formula; space group; case; functional; remark; result
ordered Si0.5Sn0.5; P3m1; biaxially strained by -0.5% in the (0001) plane; DFT-LDA; -; "hole effective mass (harmonic mean over directions) 0.146 m₀; strain energy 0.648 meV atom⁻¹; mean biaxial stress (tension positive) -0.812 GPa"
HfNbN2; P4/mmm; +2% uniaxial strain along [100]; GGA-PBEsol; -; "c-axis length 4.433 Å; density 11.32 g/cm^3; average distance from each atom to its closest neighbor 2.217 Å; shortest Hf–neighbor distance in the first coordination shell 2.217 Å; longest center-to-vertex distance in the Hf coordination polyhedron 2.226 Å; avg. transverse strain ε_T -0.672 %"
GeSe (germanium monoselenide); -; nanosheet, uniaxial strain ε_xx = +1.5%, x ∥ shortest lattice vector; GGA-PBEsol; -; valence band maximum below the vacuum level 4.43 eV
TaMo3S8; Imm2; -; vdW-DF-C09; doubtful: it includes the strain energy of another functional's geometry; enthalpy of formation -1.22 eV/atom
B1 lithium chloride; -; biaxially strained by +1.6% in the (110) plane; PET-OMAD-S (machine-learned potential); -; "strain energy 1.826 meV atom⁻¹; mean biaxial stress (tension positive) 1.099 GPa"
Te2As2S; C2/m; biaxially strained by +1.2% in the (100) plane; PET-OMat-S+D3(BJ) (machine-learned potential); -; volume 25.4 Å³ per atom
SrFe2P4O14; P-1; in the ferromagnetic phase; HSEsol; -; largest local spin magnetic moment μ_spin 4.305 μB
ordered AlTe0.5Se0.5; R3m; -; PBE+D3(BJ); without LO-TO splitting; highest Γ-point phonon frequency 448 cm⁻¹
HgCd2Te3; P3m1; -; GGA-PBEsol; doubtful; "Voigt–Reuss–Hill shear modulus 11.18 GPa; polycrystalline Young's modulus (Hill) 30.69 GPa; C11 58.80 GPa; C12 35.48 GPa; C13 27.30 GPa; C33 65.36 GPa"
ordered Si0.5Ge0.5; I-4m2; -; DFT-LDA; -; enthalpy of formation 0.30 eV/atom
HfMoSi; Pnma; biaxially strained by +3% in the (001) plane; GGA-PBEsol; -; theoretical energy band gap 0.00 eV
Pt3Cd3Sn2; Pm; -1% biaxial strain in the (001) plane; GGA-PBEsol; -; "longest center-to-vertex distance in the Pt coordination polyhedron 3.541 Å; lattice strain perpendicular to the (001) planes 1.944 %"
ordered Si2.5Ge0.5N4; Pm; under uniaxial strain of -1.5% in the [100] direction; GGA-PBEsol; -; "a 7.563 Å; b lattice parameter 2.944 Å; c-axis length 7.711 Å; density 3.604 g/cm^3; average distance from each atom to its closest neighbor 1.739 Å; shortest N–neighbor distance in the first coordination shell 1.721 Å"
AlB5N6; P-62m; under uniaxial strain of -1.5% in the [1-100] direction; HSE06@PBE; -; theoretical min. direct gap 5.278 eV
KTlO2; Fd-3m; -; PET-OMat-S (machine-learned potential); -; bulk modulus 44 GPa
Fe3NiO4; Pmmm; +1% biaxial strain in the (001) plane; PET-OMat-S (machine-learned potential); -; "strain energy 1.225 meV atom⁻¹; mean biaxial stress (tension positive) 1.854 GPa"